Simulation summary

Task: estimate the r2SCAN result for the Σ11 (995)/(-3 -3 13)[1-10] asymmetric tilt grain boundary in diamond-cubic Si (remark: from thin grains and few k-points, so it can be tenths of an eV off).
Answer: highest occupied level relative to the bulk valence band maximum -0.06 eV and lowest empty level relative to the bulk conduction band minimum 0.03 eV

Task: estimate the optB88-vdW//rev-vdW-DF2 result for SiHCl2_ads → SiHCl_ads + Cl_ads on silicon-terminated tetragonal WSi2(112) (remark: the same calculation in rev-vdW-DF2 missed its lab check; the surface itself rearranges).
Answer: activation barrier from the adsorbed reactant 0.60 eV

Q: What does r2SCAN+rVV10 give for tetrakis(dimethylamido)hafnium adsorbed on a full inhibitor layer of pyrrole (bound by pyrrole → C4H4N* + ½ H2; 4.0 per nm²), less one molecule per cell, on bare Cu(111) (1.48 nm² cell) (remark: not checked against measurements; the inhibitors move aside, over an unknown barrier)?
A: The molecular adsorption energy (negative if bound) is -1.33 eV.

Q: What does transition-state theory on rev-vdW-DF2//r2SCAN+rVV10 give for MoCl5 adsorbed on a full inhibitor layer of diethyl disulfide (bound by Et2S2 → 2 C2H5S*; 2.7 per nm²) on bare W(110) surface (1.48 nm² supercell, gas pressure 10 Pa) (remark: not checked against measurements; the inhibitors move aside, over an unknown barrier; with estimated vibrations)?
A: The log10 of the equilibrium fractional coverage by the intact molecule, ignoring reactions (400 °C) is 0.0.

Q: What does transition-state theory on optB88-vdW//r2SCAN+rVV10 give for the reaction MoF6 → MoF6* (between the inhibitors) at a full inhibitor layer of aniline (bound by aniline → C6H6N* + ½ H2; 4.5 per nm²), less one molecule per cell, on clean (100)-oriented TiN surface (1.78 nm² supercell, gas pressure 10 Pa) (remark: not checked against measurements; from a constrained structure, not a true saddle; the adsorbed precursor is ionized, so this holds only at about one per cell; the top may be a constrained point on the way into the layer; with estimated vibrations)?
A: The log10 of the net rate per site in s⁻¹, ignoring competing reactions (250 °C) is 4.2, the log10 of the net rate per site in s⁻¹, ignoring competing reactions (400 °C) is 4.1 and the log10 of the net rate per site in s⁻¹, ignoring competing reactions (550 °C) is 4.1.

Task: estimate the r2SCAN+rVV10 result for the reaction N-H* + Hf(NEtMe)4 → N-Hf(NEtMe)3* + HNEtMe (first ligand exchange) on NH2- and H-covered AlN(10-10), each outermost Al bearing one NH2 and each outermost N one H (0.93 nm² supercell).
Answer: length of the new Hf-N bond in the product 2.05 Å

Q: What does B3LYP-D4/C-PCM with 12 explicit outer waters give for the water-solvated [WO(HO2)(H2O2)(O2)(OH)] complex (roughly pentagonal bipyramidal, singlet, ligand bound by 3 O and 2 OH, protonated at O and coordinated O ×2; ligand, in any protonation state: peroxide)?
A: The mean bond length from W to the ligand's O is 1.966 Å, the mean bond length from W to the ligand's OH is 2.275 Å, the mean bond length from W to oxo is 1.717 Å, the mean bond length from W to hydroxide is 1.891 Å, the number of hydrogen bonds donated to the outer waters is 3 and the number of hydrogen bonds accepted from the outer waters is 3.

Task: estimate the ωB97M-V/SMD//B3LYP-D4 result for the second intermediate in the aqueous cleavage of the Ge-O bond of Ge(OH)3-OGe(OH)3 (a cluster model of GeO2) by two HF (3 further explicit waters, etchant at 1 mol/L, its parts already together, associative path; at this point: adduct).
Answer: Ge-O Wiberg bond order (bond to the leaving group) 0.43, intrinsic atomic orbital charge on the central Ge 1.79 e, intrinsic atomic orbital charge on the leaving O -0.82 e and Ge-F Wiberg bond order (new bond) 0.51